We ran r2SCAN meta-GGA on the Ir-Co-Pt compound IrCo₆Pt (P6̄m2, hexagonal) and found that its lattice parameter along the a axis is 5.168 Å and its unit-cell parameter c is 4.108 Å.
When Rh substituting for Zn in chalcopyrite ZnSnAs2 (I-42d) (1 in 8) is calculated with r2SCAN meta-GGA, the lattice parameter along the a axis is 5.902 Å, the unit-cell parameter c is 11.62 Å, the average of the 4 shortest interatomic distances from the doping site is 2.360 Å and the atomic volume change ΔΩ/Ω_0 is 0.055 %.
We ran r2SCAN meta-GGA on a N atom occupying a C lattice site (site 2 of 6) in hafnium tantalum niobium carbide Hf₃Ta₂NbC₆ (Pmm2, orthorhombic) (8.33% N) and found that its lattice parameter along the a axis is 3.206 Å, its lattice parameter b is 4.557 Å, its unit-cell parameter c is 9.619 Å, its average of the 6 shortest interatomic distances from the doping site is 2.311 Å and its atomic volume change ΔΩ/Ω_0 is -0.303 %.
We ran r2SCAN meta-GGA on an Au atom occupying a vanadium lattice site in D022 VAl₃ (11.1% Au) and found that its lattice parameter along the a axis is 3.790 Å, its unit-cell parameter c is 8.159 Å, its average of the 12 shortest interatomic distances from the doping site is 2.794 Å and its atomic volume change ΔΩ/Ω_0 is 1.452 %.
When a Pt atom occupying an Ir lattice site in NiAs-type IrSb (1 in 24) is calculated with r2SCAN meta-GGA, the lattice parameter along the a axis is 4.034 Å, the unit-cell parameter c is 5.562 Å, the average of the 8 shortest interatomic distances from the doping site is 2.757 Å and the atomic volume change ΔΩ/Ω_0 is 0.249 %.
We ran r2SCAN meta-GGA on the scandium niobium silicide ScNbSi (I4/mmm, tetragonal) and found that its lattice parameter along the a axis is 3.875 Å, its unit-cell parameter c is 14.77 Å, its crystallographic density D_x is 4.972 g/cm³, its avg. NN distance r_NN is 2.769 Å and its min. internuclear distance is 2.740 Å.
When a P atom occupying a Se lattice site (site 2 of 3) in strontium tin selenide SrSn₄Se₅ (C2/m, monoclinic) (1 in 15) is calculated with r2SCAN meta-GGA, the lattice parameter along the a axis is 7.399 Å, the lattice parameter b is 21.68 Å, the unit-cell parameter c is 4.254 Å, the average of the 6 shortest interatomic distances from the doping site is 2.900 Å and the atomic volume change ΔΩ/Ω_0 is -1.095 %.
When Ir substituting for Fe in Ba2RuFeO6 (Fm-3m) (1 in 4) is calculated with GGA-PBEsol (remark: not the ground state), the lattice parameter along the a axis is 7.949 Å, the average of the 6 shortest interatomic distances from the doping site is 1.996 Å and the atomic volume change ΔΩ/Ω_0 is 0.418 %.